Computed values

Q: What does HSE06 give for substitutional boron on the aluminum site next to substitutional yttrium on the aluminum site in AlN (charge -1, spin 1/2, about Cs symmetry, nucleus: N with 4 Al at 1.85 to 1.89 Å, 2.98 Å from the atom with the most spin)?
A: The principal ¹⁴N hyperfine value (smallest in size) is 18.2 MHz, the principal ¹⁴N hyperfine value (middle in size) is 18.3 MHz, the principal ¹⁴N hyperfine value (largest in size) is 23.8 MHz and the core-polarization part of the isotropic ¹⁴N hyperfine coupling is -1.36 MHz.